{"formula": "amorphous HfO2 surface with an OH density of 6.7 nm⁻²", "case": "reaction Hf(NEtMe)4 → HfC12H32N4(H)* (in which the surface's O-H bond parts, with what it took from the surface in brackets; Hf(NEtMe)4 = tetrakis(ethylmethylamido)hafnium) at a full inhibitor layer of bis(dimethylamino)dimethylsilane (bound by SiMe2(NMe2)2 + H* → SiC4H12N* + C2H7N; 1.7 per nm²), surface cell area 1.19 nm², p = 10 Pa", "xc": "transition-state theory on r2SCAN+rVV10", "remark": "not checked against measurements; one patch of a glass that a learned potential made; with estimated vibrations", "log10 of the rate constant of the reaction from the adsorbed state in s⁻¹ (250 °C)": 6.7, "log10 of the forward rate per site in s⁻¹, ignoring the reverse reaction (250 °C)": -0.9}